DFT results

Mo3Si in Pm-3n, dissolved Ir, rich limits set by the pure elements or spontaneous vacancies, ignoring other compounds by optB86b-vdW on r2SCAN geometries (remark: not checked against measurements) → Mo-rich equilibrium activation enthalpy of interstitial diffusion, with its most stable site as the zero of energy 7.14 eV, Si-rich equilibrium activation enthalpy of interstitial diffusion, with its most stable site as the zero of energy 6.47 eV
TaN in P-62m, dissolved Ti, rich limits set by the pure elements or spontaneous vacancies, ignoring other compounds by r²SCAN (remark: not checked against measurements; may not be converged with the cell's size; this route is in doubt) → Ta-rich equilibrium activation enthalpy of interstitial diffusion, with its most stable site as the zero of energy 11.03 eV, N-rich equilibrium activation enthalpy of interstitial diffusion, with its most stable site as the zero of energy 13.73 eV
W₂C in P3̄1m, In impurity, chemical potentials bounded by the elemental phases or spontaneous vacancy formation, competing compounds not considered by RPBE on r2SCAN geometries (remark: not checked against measurements) → W-rich equilibrium activation enthalpy of interstitial diffusion, with its most stable site as the zero of energy 6.05 eV, C-rich equilibrium activation enthalpy of interstitial diffusion, with its most stable site as the zero of energy 6.10 eV